First-principles data

[DD-PBE0 on HSE06 geometries] monoclinic HfO2 (space group P2_1/c), pair made of In at the Hf position and Y at the Hf position, charge -1, spin 1/2, about C1 symmetry, nucleus: O with 2 Hf at 2.14 to 2.18 Å, 1 In at 2.19 Å and 1 Y at 2.32 Å, 2.47 Å from the atom with the most spin (remark: this charge is never the stable one; the sign means little, as η is near 1): nuclear quadrupole coupling constant of ¹⁷O = -1.85 MHz